With DFT (PBE), we obtain for CuCs2F4 (space group Cmce) a maximum atomic magnetic moment μ_max of 0.69 μB, a magnetic polarization J of 0.08 T and an energy of the lowest non-ferromagnetic order relative to the ferromagnetic state of 0.0 meV per magnetic atom.
With r²SCAN+U, we obtain for Mn3BaO4 (space group I-42m) a maximum atomic magnetic moment μ_max of 4.04 μB, a magnetic polarization J of 0.49 T and an energy of the lowest non-ferromagnetic order relative to the ferromagnetic state of -97 meV per magnetic atom.
With r²SCAN+U, we obtain for Fe3Ba3O7 (space group P4/mmm) (remark: the magnetic order is undecided) a maximum atomic magnetic moment μ_max of 3.77 μB, a magnetic polarization J of 0.00 T and an energy of the lowest non-ferromagnetic order relative to the ferromagnetic state of -119.1 meV per magnetic atom.
With r2SCAN meta-GGA, we obtain for ZrPtGa (space group F-43m) a maximum atomic magnetic moment μ_max of 0.30 μB, a magnetic polarization J of 0.19 T, an abs((N_↑ − N_↓)/(N_↑ + N_↓)) at EF of 89 % and an energy of the lowest non-ferromagnetic order relative to the ferromagnetic state of 25.4 meV per magnetic atom.
With r²SCAN+U, we obtain for LiAlVO4 (space group Imma) a maximum atomic magnetic moment μ_max of 0.78 μB, a magnetic polarization J of 0.00 T and an energy of the lowest non-ferromagnetic order relative to the ferromagnetic state of -16 meV per magnetic atom.
With r²SCAN+rVV10, we obtain for Ni5PbGeBi (space group I4mm) a maximum atomic magnetic moment μ_max of 0.08 μB, a magnetic polarization J of 0.03 T and an abs((N_↑ − N_↓)/(N_↑ + N_↓)) at EF of 20 %.
With r²SCAN+U, we obtain for MnWMoO6 (space group Pc) a maximum atomic magnetic moment μ_max of 4.13 μB, a magnetic polarization J of 0.34 T and an energy of the lowest non-ferromagnetic order relative to the ferromagnetic state of -21 meV per magnetic atom.
Calculations on Cu3Gd2Li15 (space group P4/mmm) with r2SCAN meta-GGA yield a maximum atomic magnetic moment μ_max of 7.17 μB, a magnetic polarization J of 0.00 T, an abs((N_↑ − N_↓)/(N_↑ + N_↓)) at EF of 0.0 % and an energy of the lowest non-ferromagnetic order relative to the ferromagnetic state of -39 meV per magnetic atom.
Calculations on trirutile Fe2LiF6 (space group P4_2nm) with r²SCAN+U yield a maximum atomic magnetic moment μ_max of 4.08 μB, a magnetic polarization J of 0.00 T and an energy of the lowest non-ferromagnetic order relative to the ferromagnetic state of -36 meV per magnetic atom.
With r2SCAN meta-GGA, we obtain for Zn5Ni3Co2 (space group P4/mmm) (remark: the magnetic order is undecided) a maximum atomic magnetic moment μ_max of 1.57 μB and an energy of the lowest non-ferromagnetic order relative to the ferromagnetic state of -1 meV per magnetic atom.
With r2SCAN meta-GGA, we obtain for L12 Co3Nb a maximum atomic magnetic moment μ_max of 0.85 μB, a magnetic polarization J of 0.44 T, an abs((N_↑ − N_↓)/(N_↑ + N_↓)) at EF of 91 % and an energy of the lowest non-ferromagnetic order relative to the ferromagnetic state of 24 meV per magnetic atom. In the lab, Co3Nb (C15, Fd-3m) shows a saturation moment per atom of 0.128 μB.
With r2SCAN meta-GGA, we obtain for AgLiF3 (space group Pnma) a maximum atomic magnetic moment μ_max of 0.49 μB, a magnetic polarization J of 0.00 T and an energy of the lowest non-ferromagnetic order relative to the ferromagnetic state of -44 meV per magnetic atom.
With r²SCAN+U, we obtain for FePbF7 (space group C2/c) a maximum atomic magnetic moment μ_max of 4.08 μB, a magnetic polarization J of 0.00 T and an energy of the lowest non-ferromagnetic order relative to the ferromagnetic state of -22.2 meV per magnetic atom.
Calculations on NiCo2TiO5 (space group P1) with r²SCAN+U yield a maximum atomic magnetic moment μ_max of 2.54 μB, a magnetic polarization J of 0.75 T and an energy of the lowest non-ferromagnetic order relative to the ferromagnetic state of -27 meV per magnetic atom.
With r2SCAN meta-GGA, we obtain for Ni9Ti8Si2 (space group P-6m2) a maximum atomic magnetic moment μ_max of 0.65 μB, a magnetic polarization J of 0.00 T, an abs((N_↑ − N_↓)/(N_↑ + N_↓)) at EF of 0.0 % and an energy of the lowest non-ferromagnetic order relative to the ferromagnetic state of -10 meV per magnetic atom.
Calculations on MgMn2P2 (space group P-3m1) with r2SCAN meta-GGA yield a maximum atomic magnetic moment μ_max of 3.77 μB, a magnetic polarization J of 0.00 T and an energy of the lowest non-ferromagnetic order relative to the ferromagnetic state of -434 meV per magnetic atom.
Calculations on CoNa3O3 (space group P-1) with r2SCAN meta-GGA yield a maximum atomic magnetic moment μ_max of 2.67 μB, a magnetic polarization J of 0.00 T and an energy of the lowest non-ferromagnetic order relative to the ferromagnetic state of -5 meV per magnetic atom.
Calculations on LiAgCuMnO4 (space group Pm) with r²SCAN+U (remark: the magnetic order is undecided) yield a maximum atomic magnetic moment μ_max of 2.64 μB, a magnetic polarization J of 0.27 T and an energy of the lowest non-ferromagnetic order relative to the ferromagnetic state of -51 meV per magnetic atom.
Calculations on FeCuSrF7 (space group C2/c) with r2SCAN meta-GGA yield a maximum atomic magnetic moment μ_max of 3.95 μB, a magnetic polarization J of 0.00 T and an energy of the lowest non-ferromagnetic order relative to the ferromagnetic state of -46 meV per magnetic atom.
Calculations on FeCoHTeO6 (space group Pc) with r²SCAN+U yield a maximum atomic magnetic moment μ_max of 3.99 μB, a magnetic polarization J of 0.23 T and an energy of the lowest non-ferromagnetic order relative to the ferromagnetic state of -31.5 meV per magnetic atom.
With r2SCAN meta-GGA, we obtain for Co8S7 (space group Amm2) a maximum atomic magnetic moment μ_max of 2.11 μB, a magnetic polarization J of 0.00 T and an energy of the lowest non-ferromagnetic order relative to the ferromagnetic state of -152.8 meV per magnetic atom.
With r2SCAN meta-GGA, we obtain for RuBe2Sr2O7 (space group P-42_1m) a maximum atomic magnetic moment μ_max of 0.81 μB, a magnetic polarization J of 0.00 T and an energy of the lowest non-ferromagnetic order relative to the ferromagnetic state of -4 meV per magnetic atom.
Calculations on MoCr3Mn2O8 (space group R-3m) with r²SCAN+U (remark: the magnetic order is undecided) yield a maximum atomic magnetic moment μ_max of 4.04 μB, a magnetic polarization J of 0.45 T and an energy of the lowest non-ferromagnetic order relative to the ferromagnetic state of -49.4 meV per magnetic atom.
With r²SCAN+rVV10, we obtain for VF2 (space group P312) a maximum atomic magnetic moment μ_max of 2.22 μB, a magnetic polarization J of 0.31 T and an energy of the lowest non-ferromagnetic order relative to the ferromagnetic state of -158 meV per magnetic atom.
Calculations on WU2C3 (space group P6_3/mmc) with r2SCAN meta-GGA yield a maximum atomic magnetic moment μ_max of 1.02 μB, a magnetic polarization J of 0.00 T, an abs((N_↑ − N_↓)/(N_↑ + N_↓)) at EF of 0.0 % and an energy of the lowest non-ferromagnetic order relative to the ferromagnetic state of -45 meV per magnetic atom.
With r²SCAN+U, we obtain for V2LiNaO4 (space group Cm) a maximum atomic magnetic moment μ_max of 1.52 μB, a magnetic polarization J of 0.00 T, an abs((N_↑ − N_↓)/(N_↑ + N_↓)) at EF of 0.0 % and an energy of the lowest non-ferromagnetic order relative to the ferromagnetic state of -41 meV per magnetic atom.
With r2SCAN meta-GGA, we obtain for ReFeO4 (space group Immm) a maximum atomic magnetic moment μ_max of 3.71 μB, a magnetic polarization J of 0.73 T, an abs((N_↑ − N_↓)/(N_↑ + N_↓)) at EF of 100 % and an energy of the lowest non-ferromagnetic order relative to the ferromagnetic state of 88 meV per magnetic atom.
Calculations on YFeH3 (space group Pm-3m) with DFT (PBE) yield a maximum atomic magnetic moment μ_max of 1.44 μB, a magnetic polarization J of 0.00 T, an abs((N_↑ − N_↓)/(N_↑ + N_↓)) at EF of 0.0 % and an energy of the lowest non-ferromagnetic order relative to the ferromagnetic state of -113 meV per magnetic atom.
Calculations on Co2(OH)F3 (space group P-3m1) with r²SCAN+rVV10 yield a maximum atomic magnetic moment μ_max of 2.62 μB, a magnetic polarization J of 0.00 T and an energy of the lowest non-ferromagnetic order relative to the ferromagnetic state of -12 meV per magnetic atom.
With r2SCAN meta-GGA, we obtain for MnLi2Si (space group P4/nmm) a maximum atomic magnetic moment μ_max of 3.72 μB, a magnetic polarization J of 0.00 T and an energy of the lowest non-ferromagnetic order relative to the ferromagnetic state of -239.1 meV per magnetic atom.
Calculations on LiFe2NbO6 (space group Fdd2) with r2SCAN meta-GGA yield a maximum atomic magnetic moment μ_max of 3.83 μB, a magnetic polarization J of 0.00 T and an energy of the lowest non-ferromagnetic order relative to the ferromagnetic state of -30 meV per magnetic atom.
Calculations on NaMnF5 (space group C2/m) with r²SCAN+U yield a maximum atomic magnetic moment μ_max of 2.43 μB, a magnetic polarization J of 0.00 T and an energy of the lowest non-ferromagnetic order relative to the ferromagnetic state of -9 meV per magnetic atom.